- Ta2W2Nb (I4mm): HSE06 lowest optical phonon at the zone centre (negative if imaginary) 63.72 cm⁻¹
- CdZn2S2Te (P3m1): PET-OMat-S (machine-learned potential) formation energy -0.60 eV per atom
- SiC (P3m1), +1.5% strain applied along the [11-20] axis: HSE06 lowest optical phonon at the zone centre (negative if imaginary) 169.9 cm⁻¹
- Mg-Sc-Ag compound MgSc2Ag (Fm-3m): HSE06 (remark: without LO-TO splitting) highest zone-center phonon 269 cm⁻¹
- Al3AsSb2 (P3m1), under 0.5 GPa: r2SCAN computed band gap 0.85 eV
- Pt3ZnO6 (platinum zinc oxide) (Cmmm): r2SCAN (remark: without LO-TO splitting) highest zone-center phonon 742 cm⁻¹
- Au2B (gold boride) (P63/mmc): optPBE-vdW volume 15.0 Å³ per atom
- CuCdAlS3 (copper cadmium aluminum sulfide) (Cm), (001) biaxial strain, ε = -1%: MACE-MPA-0 (machine-learned potential) volume 20.9 Å³ per atom
- hexagonal InFeO3 (P63/mmc), at 3 GPa: HSE06 (remark: not the ground state; without LO-TO splitting) highest zone-center phonon 677 cm⁻¹
- LaNb2Ru3 (P4/mmm): r2SCAN lattice constant a 3.166 Å, lattice constant c 10.77 Å, density 9.661 g/cm³, mean distance to the nearest neighbour 2.737 Å, mean distance from La to its 14 nearest neighbours 3.298 Å
- Ti-Au-Ga compound TiAuGa (F-43m), (001) biaxial strain, ε = -1.2%: r2SCAN density 9.511 g/cm³, mean distance to the nearest neighbour 2.613 Å, shortest distance from Ga to its first shell of neighbours 2.613 Å, longest distance from Ga to its first shell of neighbours 2.613 Å, strain normal to the (001) plane 1.600 %
- Ta-Nb-V-Al compound TaNbV3Al (R3m): LDA volume 14.5 Å³ per atom
- Ag6N2O6SeS (R3): r2SCAN+rVV10 energy of mixing from Ag3NO3Se and Ag3NO3S in the R3c structure 1.886 meV/atom
- SnCdSeTe (Pmc21): rVV10 volume 29.8 Å³ per atom
- CdGaAlSSe3 (P1), +2% biaxial strain in the (001) plane, other dimensions held: HSE06 computed smallest direct gap 2.789 eV, energy relative to the unstrained cell 4.843 meV/atom, mean in-plane stress, positive in tension 1.464 GPa
- Sr2TiRuO6 (strontium titanium ruthenium oxide) (Fm-3m): HSE06 magnetic moment 0.20 μB per atom